Computed values

[PBEsol] TiV3O8 (#71) (remark: doubtful: it includes the strain energy of another functional's geometry): formation energy = -2.68 eV/atom